Calculated properties

Formula  Space group  Case  Method  Remark  Result  experiment
trigonal Se  P3221  -  r2SCAN  without LO-TO splitting  highest optical phonon frequency at Γ 246 cm-1  highest zone-centre phonon = 237 cm⁻¹ (trigonal selenium, single crystal, A1, Raman)
Cu2InGaSe4  I-4, #82  -0.75% biaxial strain in the (110) plane  PBE  -  energy relative to the unstrained structure 0.978 meV/atom; mean in-plane stress σ∥ (positive = tensile) -0.789 GPa  -